## KGeI2Br [P4/mmm]
SevenNet-0 (machine-learned potential) results
lowest zone-center optical phonon frequency (negative if imaginary): -126.9 1/cm